Calculated properties

| formula | space group | case | theory | result |
|---|---|---|---|---|
| Zn₂I₂BrCl | Cmc2₁ | Zn-site Cr (Cr_Zn) | the study of a defect (r²SCAN+rVV10, against HSE06's band edges) | defect's formation energy in mid-gap, under the growth that favours it 1.12 eV |
| GaAl₃O₆ | R3 | interstitial F (Fᵢ) | the study of a defect (r²SCAN, against HSE06's band edges) | defect's formation energy in mid-gap, under the growth that favours it 4.39 eV; mid-gap cost of interstitial F from its element 1.43 eV |
| BaSrO2 | P4/mmm | Na on Sr's site | the study of a defect (r²SCAN, against HSE06's band edges, with one trapped carrier's self-interaction removed) | defect's formation energy in mid-gap, under the growth that favours it -1.11 eV |
| Al2TeO6 | P42/mnm | interstitial Cu | the study of a defect (r²SCAN, against HSE06's band edges) | defect's formation energy in mid-gap, under the growth that favours it 3.34 eV; mid-gap cost of interstitial Cu from its element 3.30 eV |
| Cs2Cd3Te4 | Ibam | Sb on Te's site | the study of a defect (r²SCAN+rVV10, against HSE06's band edges) | defect's formation energy in mid-gap, under the growth that favours it 0.43 eV |
| BaTm2O4 | Cmcm | interstitial H | the study of a defect (r²SCAN, against HSE06's band edges) | defect's formation energy in mid-gap, under the growth that favours it -0.11 eV |
| Sn₂Ta₂O₇ | C2/c | O-site N (N_O) | the study of a defect (r²SCAN+rVV10, against HSE06's band edges, with one trapped carrier's self-interaction removed) | defect's formation energy in mid-gap, under the growth that favours it 1.87 eV |
| Bi₂Sn₂S₅ | Pnma | interstitial H (Hᵢ) | the study of a defect (r²SCAN+rVV10, against HSE06's band edges) | defect's formation energy in mid-gap, under the growth that favours it 0.86 eV |
| HfZrN₂IBr | Pm | N-site C (C_N) | the study of a defect (r²SCAN+rVV10, against HSE06's band edges) | defect's formation energy in mid-gap, under the growth that favours it 1.82 eV |
| ScTaCo₂Sb₂ | I4̄2d | Co-site Fe (Fe_Co) | the study of a defect (r²SCAN, against HSE06's band edges) | defect's formation energy in mid-gap, under the growth that favours it 0.72 eV |
| NaRhS₂ | P3̄m1 | interstitial H (Hᵢ) | the study of a defect (r²SCAN, against HSE06's band edges) | defect's formation energy in mid-gap, under the growth that favours it 1.91 eV |